DFT results

rMS-RPBEl predicts that Ti3MoSi4 in Pmmm has a mean density of states in a window of roughly ±0.4 eV centred on E_F of 0.585 states/eV per atom.
PBEsol gives a (111)-cut slab of YbTl3 (about 8 Å thick, with indium in place of the outermost thallium) an electron work function of 3.75 eV.